Task: estimate the PW91 result for TaNbW₂ in F4̄3m (at 12 GPa).
Answer: volume 16 Å³/atom